DFT results

With GGA-PBEsol, we obtain for the (11-20) surface of MgNiO2 (R-3m) (4.5 Å film) a max. atomic spin moment m<sub>s</sub> of 1.066 μB.
With GGA-PBEsol, we obtain for Heusler LiAg<sub>2</sub>In (Fm-3m) a D(E) averaged from about 0.4 eV below to about 0.4 eV above E<sub>F</sub> of 0.291 states/eV per atom.
Calculations on a (11-20) thin film of indium(III) nitride (about 7 Å thick) with RPBE yield an electron affinity (EA) of 4.62 eV.
Calculations on TiIrO4 (Cmmm) with LDA yield a formation energy from the elements of -2.22 eV/atom.
With LDA, we obtain for HfZrSiGeO<sub>8</sub> (I-4m2) a harmonic mean of the directional hole effective masses of 2.622 m_0 and a mixing energy relative to HfZrSi<sub>2</sub>O<sub>8</sub> and HfZrGe<sub>2</sub>O<sub>8</sub> in the I-4m2 structure of 6.511 meV per atom.
Calculations on W incorporated on the Ta sublattice (W<sub>Ta</sub>) in TaVC<sub>2</sub> (R-3m) (1 in 7) with r²SCAN yield a substitution energy of 1.68 eV.
When Ga0.2In0.8Sb (alloy, F-43m) is measured, the band gap is 0.23 eV (polycrystal, 300 K, electrical and optical). Calculations on In4GaSb5 (Imm2) with PBEsol+D3(BJ) yield a calculated energy band gap of 0.00 eV.
With r²SCAN, we obtain for PtAu (P4/mmm) an average volume per atom of 16.4 Å3/atom.
With BLYP, we obtain for V(Sn)[0] in HfSnTe4 (I-4) (30-atom supercell at -1.2% equibiaxial strain parallel to (001), pure elements as reservoirs) an E<sub>f</sub> of 1.31 eV.
Calculations on TiCoSi (Pnma) with GGA-PBEsol yield a D(E) averaged from about 0.4 eV below to about 0.4 eV above E<sub>F</sub> of 0.766 states/eV per atom.
With PBE0@PBE, we obtain for an atomically thin sheet of InAlSeTe (P3m1) (2 layers) (remark: doubtful) an electron affinity (EA) of 3.56 eV.
Calculations on an atomically thin sheet of manganese disulfide (P-1) (2 layers) with r²SCAN yield a valence band maximum below the vacuum level of 5.91 eV.
With GGA-PBEsol, we obtain for a neutral interstitial B atom (B<sub>i</sub>) in Li<sub>11</sub>Mg (P-6m2) (48-atom cell) a largest displacement of a host atom of 0.112 angstrom.
With r²SCAN, we obtain for a neutral Si vacancy (V<sub>Si</sub>) (site 1 of 2) in Sr<sub>3</sub>CaSi<sub>8</sub> (R32) (24-atom cell) an average outward relaxation of the first-neighbor shell around the defect of -0.044 angstrom and a largest displacement of a host atom of 0.568 angstrom.
With GGA-PBEsol, we obtain for Zr<sub>2</sub>CN (P4/mmm) a D(E) averaged from about 0.4 eV below to about 0.4 eV above E<sub>F</sub> of 0.258 states/eV per atom.
Measurements on BaCoO3 (P63/mmc) find a = 5.652, c = 4.763 Å (2H-BaNiO3 type) and a density of 6.1 g/cm³ (BaNiO3 type). With GGA-PBEsol, we obtain for hexagonal barium cobaltite a length of lattice vector a of 5.626 angstrom, a lattice constant c of 4.705 angstrom, a theoretical density of 6.291 g/cc, an average distance from each atom to its closest neighbor of 2.057 angstrom and a mean interatomic distance between cobalt and its 6 nearest neighbouring atoms of 1.866 angstrom.
With GGA-PBE, we obtain for TaAsP (C2/m) an average volume per atom of 17.3 Å3/atom.
Calculations on F incorporated on the O sublattice (F<sub>O</sub>) (next to 1 Ga) in ZnTlGaO<sub>4</sub> (R3m) (1 in 16) with SevenNet-l3i5 (machine-learned potential) yield a substitution energy of -1.13 eV.
With GGA-PBE, we obtain for a (11-20) slab of ZrTiN<sub>2</sub> (P-6m2) (4.6 Å film) a work function of 3.48 eV.
Calculations on the (010) surface of Ge2N2O (Cmc21) (8.8 Å film) with GGA-PBE yield an average distance from each atom to its closest neighbor of 1.786 angstrom, a distance between the top and bottom atomic planes of the slab of 7.381 angstrom and a minimum nearest-neighbour distance of 1.733 angstrom.
Calculations on the (111) surface of vacancy-ordered double perovskite Rb2PdCl6 (Fm-3m) (11.4 Å film) with r²SCAN yield an electron affinity (EA) of 5.41 eV.
With GGA-PBEsol, we obtain for SnGe<sub>3</sub> (Fmm2) an isotropic aggregate V<sub>S</sub> of 2.285 km/s and a Debye temperature from elastic constants of 252.4 K.
Calculations on MoWReS<sub>6</sub> (Cm) with LDA (remark: doubtful) yield a D(E) averaged from about 0.4 eV below to about 0.4 eV above E<sub>F</sub> of 0.405 states/eV per atom.
With AM05, we obtain for Pb<sub>2</sub>SiGeO<sub>8</sub> (Pm) a formation energy from the elements of -1.27 eV/atom.
Calculations on Mg7Ge7C2N12 (P-1) (close pair) with GGA-PBEsol yield a minimum distance between the two carbon atoms of 2.360 angstrom.
Calculations on TaNbC<sub>2</sub> (P4/mmm) with GGA-PBEsol yield a length of lattice vector a of 3.147 angstrom, a lattice constant c of 4.433 angstrom, a theoretical density of 11.27 g/cc, an average distance from each atom to its closest neighbor of 2.217 angstrom and a minimum nearest-neighbour distance of 2.217 angstrom.
Calculations on Li<sub>2</sub>CdSiO<sub>4</sub> (Pmn2<sub>1</sub>) with GGA-PBEsol yield a formation energy from the elements of -2.24 eV/atom.
With HSE06+D4, we obtain for P incorporated on the O sublattice (P<sub>O</sub>) (4-fold site) in A-lanthanum(III) oxide (16.7% P) (remark: doubtful) a total spin moment per cell of 0.120 μB and a max. atomic spin moment m<sub>s</sub> of 0.087 μB.
Calculations on Ga6PN5 (Cm) with GGA-PBEsol yield a mean interatomic distance between phosphorus and its 4 nearest neighbouring atoms of 2.151 angstrom and a mean interatomic distance between nitrogen and its 4 nearest neighbouring atoms of 1.898 angstrom.
With PBE0@PBE, we obtain for a (100) slab of monoclinic gallia (18.2 Å film) a valence band maximum below the vacuum level of 8.77 eV.
With r²SCAN, we obtain for the (100) surface of BaLi2GeS4 (I-42m) (16.7 Å film) a valence band maximum below the vacuum level of 6.36 eV.
With PET-OMAD-S+D3(BJ) (machine-learned potential), we obtain for Sn substituting for Ga in Ga2AlAs3 (Cm) (1 in 10) a substitution energy of 0.63 eV.